Simulation summary

Crystal & Case & Method & Remark & Result \\
\hline
the gas-phase reaction TaCl4(OSiH3) → TaCl3(OSiH3) + Cl & - & a collision-limit estimate on CCSD(T)//PBE0-D3(BJ) & not checked against measurements & log10 of an upper bound on the high-pressure rate constant in s⁻¹ (200 °C) -23.5; log10 of an upper bound on the high-pressure rate constant in s⁻¹ (300 °C) -16.4; log10 of an upper bound on the high-pressure rate constant in s⁻¹ (400 °C) -11.4 \\
amorphous InGaZnO$_{4}$ (a-InGaZnO$_{4}$) & In atom (bonded to 5 O; 2.76 Å from the defect) at interstitial H (charge +1; as a hydroxyl; nearest metals Ga at 2.5 Å, In at 2.6 Å, In at 2.8 Å, Zn at 2.8 Å and Ga at 2.8 Å) & DFT-r2SCAN & not checked against measurements; a learned potential made the glass; without the cell's charged background, about 0.2 eV higher per unit of positive charge; with the core hole its sign may differ & initial-state In 1s binding-energy shift (relative to its element's mean in the defect-free film) 0.41 eV; initial-state In 1s binding-energy shift (relative to the same atom without the defect) 0.40 eV \\
isolated Cu adatom on W(110) under 3% biaxial tensile strain & - & DFT-PBEsol & the same calculation in r2SCAN+rVV10 missed its lab check on metal adatoms & adsorption energy from the free atom (negative if bound) -3.955 eV \\
α-cristobalite SiO2(101) with 4.9 single silanols per nm² & etch step (*O)GeF3 + HCl(g) → *OH + GeClF3(g) (HCl breaking the last Ge-O back bond; once the site has reacted with 2 HF; Ge in place of the reacting Si atom; the site also has a dative bond to *OH), 1.63 nm² cell & r2SCAN+rVV10 & - & calculated gap of the thin slab with its surface states (before the step) 5.40 eV; calculated gap of the thin slab with its surface states (after the step, with any gaseous product gone) 6.45 eV \\
gas-phase silylation Cu(iPr-amd) + Si2H6 → Cu(SiH3) + SiH3N(C(CH3)(NCH(CH3)2))(CH(CH3)2) & iPr-amd: N,N'-diisopropylacetamidinate & PW6B95-D3(BJ)//ωB97X-D3(BJ) & not checked against measurements & reaction enthalpy at 298 K -54.5 kJ/mol \\
SrHfO$_{3}$ perovskite (1 Y replacing Hf, 1 H interstitial, 8-f.u. cell) & most stable configuration found, fully relaxed, P1 symmetry, pseudocubic a ≤ b ≤ c & DFT-PBEsol & the same calculation in PBEsol on the r2SCAN+rVV10 structure missed its lab check & optical permittivity along a 4.37; optical permittivity along b 4.29; optical permittivity along c 4.38 \\
TiCl$_{4}$ on 4H-polytype SiC(0001) whose top Si atoms each carry one OH & not dissociated, surface concentration 1.02E14 cm-2 & r2SCAN+rVV10 & not checked against measurements; an idealized termination & adsorption energy (negative if bound) -0.40 eV \\
B20 RuSi & interstitial Cr (Cr$_{\mathrm{i}}$) & r2SCAN with HSE06 band edges & an unsure finite-size correction; a lower state may be missing; spin-orbit coupling matters here, and is left out; less sure for a partly filled d or f shell; a charge may not be stable; this method missed its lab check & transition level above valence band (+4/+3) 0.04 eV; transition level below conduction band (+4/+3) 0.70 eV \\
TiN(100) (bare) versus OH-terminated a-SiO$_{2}$ at 4.1 per nm² & initial uptake of bis(tert-butylimido)bis(dimethylamido)molybdenum after the inhibitor pyridine (100 Pa; a layer with a one-molecule gap in each cell wherever it stays), precursor partial pressure 10 Pa & transition-state theory on optB88-vdW//r2SCAN+rVV10 (no better than guessing on published processes) & r2SCAN+rVV10 missed its lab check on sticking probabilities; first steps on ideal surfaces, not a film's selectivity; one patch of a glass that a learned potential made; the limits are for a further step that takes 1 s or no time; the slab has a lower form; this approach missed its lab check on selectivity; uptake on SiO2 may be too high; uptake on TiN(100) is rough & lower limit of log10 of the uptake rate on TiN(100) over that on SiO2 (150 °C) -25.8; lower limit of log10 of the uptake rate on TiN(100) over that on SiO2 (250 °C) -25.3; lower limit of log10 of the uptake rate on TiN(100) over that on SiO2 (350 °C) -24.9; upper limit of log10 of the uptake rate on TiN(100) over that on SiO2 (150 °C) -15.7; upper limit of log10 of the uptake rate on TiN(100) over that on SiO2 (250 °C) -14.9; upper limit of log10 of the uptake rate on TiN(100) over that on SiO2 (350 °C) -14.3 \\
N-adatom 2×2 surface of AlN(0001), covered with H & reaction GaCH3(g) → GaCH3* (adsorption of a growth species), in-plane supercell area 1.00 nm² & HSE06-D3(BJ)//r2SCAN+rVV10 & not checked against measurements; includes a rearrangement of the surface; other bonds change too & adsorption energy (negative if bound) -2.09 eV \\
one adsorbed Cl atom on the bare (100) surface of TiN & - & rev-vdW-DF2 & not checked against measurements; the program warned about an electronic state & adsorption energy from the free atom (negative if bound) -3.937 eV \\
amorphous HfO2 with 6.7 OH per nm² & HfCl4 adsorbed on a full inhibitor layer of ethanethiol (bound by EtSH + OH* → C2H5S* + H2O; 3.3 per nm²), 1.19 nm² cell, gas at 10 Pa & transition-state theory on optB88-vdW//r2SCAN+rVV10 & not checked against measurements; one patch of a glass that a learned potential made; with estimated vibrations & log10 of the equilibrium fractional coverage by the intact molecule, ignoring reactions (250 °C) -1.1 \\